First-principles data

Q: What does r²SCAN+rVV10 give for stibnite Sb2S3 in Pnma (+0.75% shear strain between [001] and [010])?
A: The hole mass (harmonic mean over directions) is 0.705 m_e.

Q: What does DFT-r2SCAN give for the yttrium tungsten oxide Y6WO12 in R-3 (uniaxial strain ε = +1% along [0001]) (remark: doubtful)?
A: The mean electron mass is 5.97 electron masses.